DFT results

formula  symmetry  method  remark  result
Ba4HfSn2RuO12  R-3m  GGA-PBEsol  -  directionally averaged hole effective mass (harmonic mean) 3.498 m₀; highest spin magnetic moment among all atomic sites 1.370 Bohr magnetons; mixing energy relative to Ba4HfRu3O12 and Ba4HfSn3O12 in the R-3m structure 12.75 meV/atom
Hg2TeS  P1  GGA-PBEsol  -  directionally averaged hole effective mass (harmonic mean) 0.638 m₀; mixing energy relative to HgTe and HgS in the P3221 structure 28.57 meV/atom
Fr2TaOCl5  I4mm  r²SCAN  doubtful  directionally averaged hole effective mass (harmonic mean) 2.183 m₀
Al2Ga6TeS5Se2  Cm  DFT-LDA  -  directionally averaged hole effective mass (harmonic mean) 0.341 m₀
AgSbHF5  I4mm  WC  -  directionally averaged hole effective mass (harmonic mean) 1.400 m₀
Li3VS3Se  R3m  r²SCAN  doubtful  directionally averaged hole effective mass (harmonic mean) 1.872 m₀
BaSrCa2Zr2Ti2O12  R3m  r²SCAN  -  directionally averaged hole effective mass (harmonic mean) 1.409 m₀
Cd4TeS2Se  Cm  WC  doubtful: the gap is so narrow that the bands may be inverted  directionally averaged hole effective mass (harmonic mean) 0.166 m₀